DFT results

crystal & space group & system & functional & remark & net magnetic moment μ [Bohr magnetons per atom] & measured \\
\hline
Ni & I4/mmm, tetragonal & - & DFT-PBEsol & - & 0.0 & Ni (fcc, Fm-3m): saturation moment per atom 0.61 μB \\
CrGeTe$_{2}$ & Pnnm, orthorhombic & +0.8% biaxial strain in the (001) plane & BLYP & - & 1.0 & - \\
Sr$_{2}$TiRuO$_{6}$ & I4/m, tetragonal & -0.8% biaxial strain in the (001) plane & AM05 & - & 0.2 & - \\
DyCeFe$_{2}$Si$_{2}$ & P4mm, tetragonal & -0.5% biaxial strain in the (001) plane & DFT-PBEsol & - & 0.8 & - \\
SrYCo4O7 & C2 & - & DFT-r2SCAN & - & 0.0 & - \\
Ni$_{2}$PClBr$_{2}$ & - & sheet, +3% uniaxial strain in its plane, at right angles to a shortest lattice vector & DFT-PBEsol & - & 0.2 & - \\
Li$_{2}$Mn$_{3}$AlO$_{8}$ & P2/c, monoclinic & - & PBE+U & - & 0.7 & - \\
NiO & R-3m, rhombohedral & +5.4% shear strain between [11-20] and [1-100] & DFT-PBE & - & 0.0 & - \\
Hf$_{2}$NbVO$_{8}$ & Cmm2, orthorhombic & -3% uniaxial strain along [100] & DFT-PBEsol & - & 0.2 & - \\
CoAl & Pm-3m, cubic & on the lattice of RuAl & DFT-PBE & doubtful & 0.0 & - \\
CoPtNi$_{2}$Al$_{4}$ & I4/mmm, tetragonal & -1.5% biaxial strain in the (001) plane & DFT-PBEsol & - & 0.1 & - \\
BaMnO$_{3}$ & R3m, rhombohedral & - & mBJ & - & 0.2 & - \\